First-principles data

Ge on Al's site next to Ge on Al's site in α-Al2O3 (space group R-3c) (charge -1, spin 1/2, about C1 symmetry, nucleus: O with 3 Al at 1.82 to 1.94 Å and 1 Ge at 2.04 Å, 2.04 Å from the atom with the most spin) was studied in HSE06 (remark: this charge is never the stable one), where its p contribution to the site's PAW-sphere spin magnetisation equals 0.122 electrons. Within HSE06, the W_Hf-V_O associate in m-hafnium(IV) oxide (charge 0, spin 1, on the O site with 4 Hf at a mean 2.20 Å, about C1 symmetry, nucleus: O with 1 W at 2.16 Å and 3 Hf at 2.17 to 2.20 Å, 2.16 Å from the atom with the most spin) is found to have a p contribution to the site's PAW-sphere spin magnetisation of 0.008 electrons. Within HSE06, the C_N-Ge_Al associate in wurtzite aluminium nitride (space group #186) (charge -1, spin 1/2, about Cs symmetry, nucleus: N with 3 Al at 1.86 to 1.87 Å and 1 Ge at 2.05 Å, 2.05 Å from the atom with the most spin) (remark: this charge is never the stable one) is found to have a p contribution to the site's PAW-sphere spin magnetisation of 0.070 electrons.